CH3I adsorbed on Al/Ir-terminated IrAl(110) was studied in RPBE//rev-vdW-DF2 (remark: the same calculation in rev-vdW-DF2 missed its lab check on binding energies), where its harmonic ΔG_ads at 200 °C, 10 Pa equals 0.88 eV, its harmonic ΔG_ads at 300 °C, 10 Pa equals 1.10 eV and its harmonic ΔG_ads at 400 °C, 10 Pa equals 1.32 eV.
Within RPBE//rev-vdW-DF2, C6H6* on the Mo/N-terminated β-Mo2N(001) surface (remark: the same calculation in rev-vdW-DF2 missed its lab check on binding energies) is found to have a harmonic ΔG_ads at 200 °C, 10 Pa of 0.33 eV, a harmonic ΔG_ads at 300 °C, 10 Pa of 0.60 eV and a harmonic ΔG_ads at 400 °C, 10 Pa of 0.85 eV.
AlCl on Al/Co-terminated CoAl(110) was studied in rev-vdW-DF2 (remark: this method missed its lab check on binding energies), where its harmonic ΔG_ads at 200 °C, 10 Pa equals -1.81 eV, its harmonic ΔG_ads at 300 °C, 10 Pa equals -1.57 eV and its harmonic ΔG_ads at 400 °C, 10 Pa equals -1.34 eV.
cyclo[C(CH2)CHCHCHCH] adsorbed on Rh(211) was studied in optB88-vdW//rev-vdW-DF2 (remark: the same calculation in rev-vdW-DF2 missed its lab check on binding energies), where its harmonic ΔG_ads at 200 °C, 10 Pa equals -2.19 eV, its harmonic ΔG_ads at 300 °C, 10 Pa equals -1.91 eV and its harmonic ΔG_ads at 400 °C, 10 Pa equals -1.62 eV.